Calculated properties

[DFT-r2SCAN] TaNi4Al5 [P4/mmm]: D(E) averaged from about 0.2 eV below to about 0.2 eV above E_F = 0.370 states/eV per atom
[MS-B86bl] Y2RuNi [P4/mmm]: D(E) averaged from about 0.2 eV below to about 0.2 eV above E_F = 0.447 states/eV per atom
[DFT-PBEsol] BaZnCd3 [I4mm]: D(E) averaged from about 0.2 eV below to about 0.2 eV above E_F = 0.681 states/eV per atom, shear modulus (VRH average) = 14.34 GPa, VRH Young's modulus = 38.84 GPa, elastic constant C11 = 55.15 GPa, elastic constant C12 = 35.11 GPa, elastic constant C13 = 40.34 GPa
[HISS+SOC] LaRu2SiAs [I4mm], at a pressure of 6 GPa: D(E) averaged from about 0.2 eV below to about 0.2 eV above E_F = 0.296 states/eV per atom
[AM05] WAl [Fd-3m]: D(E) averaged from about 0.2 eV below to about 0.2 eV above E_F = 0.231 states/eV per atom, average Fermi velocity = 4.401 10⁵ m/s
[DFT-r2SCAN] AlAu3 [Pm-3m]: D(E) averaged from about 0.2 eV below to about 0.2 eV above E_F = 0.300 states/eV per atom, average Fermi velocity = 11.83 10⁵ m/s
[DFT (LDA)] Mg2La3In [P4/mmm] (remark: doubtful: the average over energy may be far from the value at the Fermi level itself, and can even change the other way): D(E) averaged from about 0.2 eV below to about 0.2 eV above E_F = 1.253 states/eV per atom
[DFT-PBEsol] C15 YIr2: D(E) averaged from about 0.2 eV below to about 0.2 eV above E_F = 0.667 states/eV per atom
[DFT-HSE06] AgB [P-3m1], fixed PtB cell: D(E) averaged from about 0.2 eV below to about 0.2 eV above E_F = 0.292 states/eV per atom, average Fermi velocity = 8.476 10⁵ m/s
[DFT-PBEsol] ZrRh2Ag [P4/mmm]: D(E) averaged from about 0.2 eV below to about 0.2 eV above E_F = 0.899 states/eV per atom, average Fermi velocity = 2.958 10⁵ m/s, shear modulus (VRH average) = 89.30 GPa, VRH Young's modulus = 233.1 GPa, elastic constant C11 = 283.6 GPa, elastic constant C12 = 140.2 GPa
[BLYP] BaVO2H [P4/mmm]: D(E) averaged from about 0.2 eV below to about 0.2 eV above E_F = 0.456 states/eV per atom, spin polarisation in the vicinity of the Fermi level = 98.15 %, largest on-site spin moment = 1.830 μ_B
[DFT-r2SCAN] beta1-trinickel silicide, [110]–[001] shear strain: +2.25%: D(E) averaged from about 0.2 eV below to about 0.2 eV above E_F = 0.545 states/eV per atom, average Fermi velocity = 1.584 10⁵ m/s, strain energy per atom = 2.440 meV/atom, τ = 3.362 GPa